Calculated properties

DFT (PBEsol) predicts that ScZrW4 (space group F-43m) (-0.75% biaxial strain in the (111) plane) has a volume of 17.9 Å³ per atom.

HSE06 hybrid DFT predicts that TaRuNiZn (space group F-43m) (remark: without LO-TO splitting) has a highest optical phonon frequency at Γ of 211 cm-1.